RhIn2 in Fm-3m, on the lattice of AuIn2
functional: PBEsol
lowest optical phonon frequency at Γ (imaginary shown as negative): 113.0 cm-1
λep: 0.413
electronic MFP λe (T = 300 K): 9.256 nm

rubidium barium tantalum oxide (RbBa₂TaO₅) in Immm, #71, constrained to the RbSr₂TaO₅ lattice
functional: r2SCAN
lowest optical phonon frequency at Γ (imaginary shown as negative): 81.47 cm-1
mean electronic dielectric constant ε∞: 3.994
directionally averaged long-wavelength refractive index: 1.998

C2 N3 Nb3 Ta2 in P6̄m2, #187
functional: PBEsol
lowest optical phonon frequency at Γ (imaginary shown as negative): 78.75 cm-1
basal-plane ρe-ph at 300 K: 20.45 μΩ-cm
phonon-limited resistivity along the c axis at 300 K: 165.5 μΩ-cm
λep: 0.382
electronic MFP λe (T = 300 K): 5.468 nm

SnGe4C in I-4m2, at 3 GPa
functional: HISS
lowest optical phonon frequency at Γ (imaginary shown as negative): 62.85 cm-1